* GeSi5 [P3m1, No. 156], +2.4% uniaxial strain along [11-20]: GFN1-xTB (tight binding) volume 22.6 Å^3/atom
* SnCa2Ba [Cmcm, No. 63]: r2SCAN computed Eg 0.00 eV